Calculated properties

With DFT (r2SCAN), we obtain for La₂ScIr₃Ge₄ (P4̄m2) a R(450 nm) of 44 %, a R(550 nm) of 44 %, a R(633 nm) of 48 % and a R(650 nm) of 49 %. With r2SCAN+U+rVV10, we obtain for rubidium tetrachloromanganate(II) (Rb₂MnCl₄) (I4/mmm) a 4p orbital population per Rb atom (occupied states) of 6.0, a VBM-referenced center of mass of the occupied Rb 4p partial DOS of -9.26 eV, a 3d orbital population per Mn atom (occupied states) of 5.2, a VBM-referenced center of mass of the occupied Mn 3d partial DOS of -2.57 eV, a 3p orbital population per Cl atom (occupied states) of 5.7 and a VBM-referenced center of mass of the occupied Cl 3p partial DOS of -1.89 eV.